crystal, case, method, remark, result
the reaction RuH2(PF3)4* + H* → RuH(PF3)4* + H2* on Ru(0001), -, harmonic transition-state theory on r2SCAN+rVV10//rev-vdW-DF2, "the same calculation in rev-vdW-DF2 missed its lab check on barriers; a bond is so stretched that an adsorbate may be little more than its pieces; only an estimate, as no saddle converged", "log10 of the backward rate constant in s⁻¹ (300 °C, per site at unit coverages) -0.6"
CNH(a) → NH(a) + C(a) on a tetragonal MoSi₂(112) slab terminated by Si, -, harmonic transition-state theory on optB88-vdW//rev-vdW-DF2, "the same calculation in rev-vdW-DF2 missed its lab check on barriers; the surface itself rearranges; the barrier may be too low, as DFT didn't follow the whole path", "log10 of the backward rate constant in s⁻¹ (300 °C, per site at unit coverages) 2.1"
reaction RhCp(CO)2* → Rh(cyclo[CCHCHCHCH])(CO)2* + H* on Rh(111), -, harmonic transition-state theory on RPBE//rev-vdW-DF2, a ligand is bound by another atom than usual; it probably has a faster way to split, "log10 of the backward rate constant in s⁻¹ (300 °C, per site at unit coverages) 2.7"
"Br-transfer step from adsorbed BH₂Br to the Mo(111) surface, BH₂Br* → BH₂* + Br*", -, harmonic transition-state theory on RPBE//rev-vdW-DF2, "no saddle, as the path falls straight to the products; a reactant or product has no intact minimum", "log10 of the backward rate constant in s⁻¹ (300 °C, per site at unit coverages) -1.8"
reaction Ti(N(CH3)2)2Cl* → Ti(N(CH3)2)Cl* + N(CH3)2* on Al-terminated Al3Ti(110), -, harmonic transition-state theory on optB88-vdW//rev-vdW-DF2, the same calculation in rev-vdW-DF2 missed its lab check on barriers; the program warned about an electronic state, "log10 of the backward rate constant in s⁻¹ (300 °C, per site at unit coverages) 6.1"
HCO* → CH* + O* on the Si-terminated tetragonal WSi₂(112) surface, -, harmonic transition-state theory on RPBE//rev-vdW-DF2, the surface itself rearranges, "log10 of the backward rate constant in s⁻¹ (300 °C, per site at unit coverages) -4.6"
Al(N(CH₃)₂)3* + CoCl₂* → Al(N(CH₃)₂)3Cl* + CoCl* on the Al/Co-terminated CoAl(110) surface, -, harmonic transition-state theory on RPBE//rev-vdW-DF2, "the program warned about an electronic state; the barrier may be far too high, as the path may not begin at the reactant's lowest pose", "log10 of the backward rate constant in s⁻¹ (300 °C, per site at unit coverages) 1.8"
the reaction SiI3OC(CH3)(CHC(CH3)(O))* → SiI2OC(CH3)(CHC(CH3)(O))* + I* on Ni/Si-terminated NiSi(111), -, harmonic transition-state theory on RPBE//rev-vdW-DF2, "the barrier may be too low, as DFT didn't follow the whole path", "log10 of the backward rate constant in s⁻¹ (300 °C, per site at unit coverages) -3.3; log10 of the reaction probability per collision from the gas (300 °C) -7.5"
the reaction Mo(NH2)I3* → MoI3* + NH2* on Mo/N-terminated β-Mo2N(001), -, harmonic transition-state theory on RPBE//rev-vdW-DF2, the program warned about an electronic state; further bonds break past the saddle, "log10 of the backward rate constant in s⁻¹ (300 °C, per site at unit coverages) 10.5"
the reaction Al(iPr-amd)(CH3)2* → Al(CH3)2* + iPr-amd* on Al/Ni-terminated NiAl(110), "iPr-amd: N,N'-diisopropylacetamidinate", harmonic transition-state theory on RPBE//rev-vdW-DF2, -, "log10 of the backward rate constant in s⁻¹ (300 °C, per site at unit coverages) 5.5; log10 of the reaction probability per collision from the gas (300 °C) -21.4"
"loss of one Br atom from adsorbed SiBr₃CH₃ to the surface, forming SiBr₂CH₃* and Br*, on Si-terminated TiSi₂ (C54) (111)", -, harmonic transition-state theory on RPBE//rev-vdW-DF2, -, "log10 of the backward rate constant in s⁻¹ (300 °C, per site at unit coverages) 3.0; log10 of the reaction probability per collision from the gas (300 °C) -13.7"
reaction CO* → C* + O* on Al-terminated θ-CuAl2(001) precovered with 10.9 O per nm², A = 1.46 nm², harmonic transition-state theory on rev-vdW-DF2, "this method missed its lab check on clean surfaces' barriers; the surface itself rearranges; the layer rearranges into a higher form than its reference, and a lower one may exist; the layer has a lower arrangement that the search missed; the saddle has no imaginary mode on a rigid slab; may include a further rebuilding of the surface; the saddle is mainly another motion than the bond's breaking", "log10 of the backward rate constant in s⁻¹ (300 °C, per site at unit coverages) -15.0"
the reaction Ti(N(CH3)2)2(NH2)Cl* → Ti(N(CH3)2)2(NH2)* + Cl* on N/Ti-terminated TiN(100), -, harmonic transition-state theory on rev-vdW-DF2, this method missed its lab check on barriers; a lower minimum than the products' lies just after the saddle, "log10 of the backward rate constant in s⁻¹ (300 °C, per site at unit coverages) 12.5"
conversion of adsorbed CH₂CHC(O)CHCHCHC and adsorbed oxygen into adsorbed CH₂CHC(O)CHCCHC and adsorbed OH on Ni(111), -, harmonic transition-state theory on r2SCAN+rVV10//rev-vdW-DF2, the same calculation in rev-vdW-DF2 missed its lab check on barriers, "log10 of the backward rate constant in s⁻¹ (300 °C, per site at unit coverages) 3.2"
reaction Ru(C6H6)(chd)* → Ru(cyclo[CH2CHCHCHCHCH])(C6H6)* + H* on Al-terminated RuAl(100), "chd: 1,3-cyclohexadiene", harmonic transition-state theory on RPBE//rev-vdW-DF2, "the barrier may be too low, as DFT didn't follow the whole path", "log10 of the backward rate constant in s⁻¹ (300 °C, per site at unit coverages) -2.5; log10 of the reaction probability per collision from the gas (300 °C) -16.4"
cyclo[CH(SiI₃)CHCHCHCH](ads) → C5H5(ads) + SiI₃(ads) over Si-terminated TaSi₂ (101̄2), -, harmonic transition-state theory on RPBE//rev-vdW-DF2, -, "log10 of the backward rate constant in s⁻¹ (300 °C, per site at unit coverages) -0.6; log10 of the reaction probability per collision from the gas (300 °C) -16.3"
SiH₃OC(CH₃)(CHC(CH₃)(O))* → acac* + SiH₃* on Co(0001), acac: acetylacetonate, harmonic transition-state theory on r2SCAN+rVV10//rev-vdW-DF2, "the same calculation in rev-vdW-DF2 missed its lab check on barriers; the path may rise further; it probably has a faster way to split; only an estimate, as no saddle converged; further bonds break past the saddle", "log10 of the backward rate constant in s⁻¹ (300 °C, per site at unit coverages) -5.3; log10 of the reaction probability per collision from the gas (300 °C) 0.0"
reaction CNH* → NH* + C* on Si-terminated TiSi(210) (axes b < c < a), -, harmonic transition-state theory on RPBE//rev-vdW-DF2, the surface itself rearranges, "log10 of the backward rate constant in s⁻¹ (300 °C, per site at unit coverages) -1.3"
the reaction Al(CH3)3Cl* + Cu* → Al(CH3)2Cl* + Cu(CH3)* on Cu(111), -, harmonic transition-state theory on optB88-vdW//rev-vdW-DF2, "the same calculation in rev-vdW-DF2 missed its lab check on barriers; the saddle is only one stage's, and another may be higher; a lower minimum than the products' lies just after the saddle; DFT didn't follow the whole path", "log10 of the backward rate constant in s⁻¹ (300 °C, per site at unit coverages) 7.5"
the reaction COOH* → CO2* + H* on Si-terminated NbSi2(10-12), -, harmonic transition-state theory on RPBE//rev-vdW-DF2, the surface itself rearranges, "log10 of the backward rate constant in s⁻¹ (300 °C, per site at unit coverages) 4.6"
reaction of adsorbed Ta(NH)I₃ with adsorbed H to form adsorbed Ta(NH)I₂ and HI on the N-terminated (101̄1) surface of ε-TaN, -, harmonic transition-state theory on rev-vdW-DF2, "this method missed its lab check on barriers; probably too high; only an estimate, as no saddle converged; a reactant or product has no intact minimum", "log10 of the backward rate constant in s⁻¹ (300 °C, per site at unit coverages) -4.2"
reaction Hf(N(CH3)2)* + H* → Hf* + HN(CH3)2* on Si-terminated HfSi(210) (axes b < c < a), -, harmonic transition-state theory on optB88-vdW//rev-vdW-DF2, "the same calculation in rev-vdW-DF2 missed its lab check on barriers; only an estimate, as no saddle converged", "log10 of the backward rate constant in s⁻¹ (300 °C, per site at unit coverages) 6.7"
surface step Al(Me-amd)I2* → AlI₂* + Me-amd* on the Al/Sc-terminated Al₃Sc(111) surface, "Me-amd: N,N'-dimethylacetamidinate", harmonic transition-state theory on rev-vdW-DF2, this method missed its lab check on barriers; DFT didn't follow the whole path, "log10 of the backward rate constant in s⁻¹ (300 °C, per site at unit coverages) 6.2; log10 of the reaction probability per collision from the gas (300 °C) 0.0"
reaction of adsorbed NH₃ with adsorbed F to form adsorbed NH₂ and adsorbed HF on the Si-terminated (111) facet of CoSi₂, -, harmonic transition-state theory on r2SCAN+rVV10//rev-vdW-DF2, the same calculation in rev-vdW-DF2 missed its lab check on barriers, "log10 of the backward rate constant in s⁻¹ (300 °C, per site at unit coverages) 9.1"
the reaction cyclo[CH(SiI)CHCHCHCH]* → (Cp)* + SiI* on Sc/Si-terminated ScSi(010) (axes c < a < b), -, harmonic transition-state theory on RPBE//rev-vdW-DF2, "the program warned about an electronic state; the path may rise further; a lower path, on which other bonds change too, may exist; the barrier may be far too high, as the path may not begin at the reactant's lowest pose; only an estimate, as no saddle converged", "log10 of the backward rate constant in s⁻¹ (300 °C, per site at unit coverages) -14.2"
surface reaction H₂O(ads) + O(ads) → 2 OH(ads) on Co/Si-terminated CoSi(100), -, harmonic transition-state theory on rev-vdW-DF2, this method missed its lab check on barriers, "log10 of the backward rate constant in s⁻¹ (300 °C, per site at unit coverages) 7.9"
H elimination from adsorbed cyclo[CH₂CH₂CH₂CHCH] to adsorbed cyclo[CH₂CH₂CHCHCH] plus adsorbed H on the Al-terminated Al₃Ta(110) surface, -, harmonic transition-state theory on RPBE//rev-vdW-DF2, a lower minimum than the products' lies just after the saddle, "log10 of the backward rate constant in s⁻¹ (300 °C, per site at unit coverages) 4.1"
the reaction CH3CH2CH2CH3* → CH3CH2CH2CH2* + H* on Al-terminated γ-TiAl(110), -, harmonic transition-state theory on RPBE//rev-vdW-DF2, a lower minimum than the products' lies just after the saddle, "log10 of the backward rate constant in s⁻¹ (300 °C, per site at unit coverages) 1.6"
"reaction SiHF₃(a) → SiHF₂(a) + F(a) on IrSi(011), Si termination, b < a < c axis convention", -, harmonic transition-state theory on RPBE//rev-vdW-DF2, "the path may rise further; only an estimate, as no saddle converged; further bonds break past the saddle", "log10 of the backward rate constant in s⁻¹ (300 °C, per site at unit coverages) -0.5; log10 of the reaction probability per collision from the gas (300 °C) -7.5"
the reaction CH3CH2CH3* → CH3CH2CH2* + H* on Si-terminated MnP-type RhSi(011) (axes b < a < c), -, harmonic transition-state theory on RPBE//rev-vdW-DF2, -, "log10 of the backward rate constant in s⁻¹ (300 °C, per site at unit coverages) 0.7; log10 of the reaction probability per collision from the gas (300 °C) -16.2"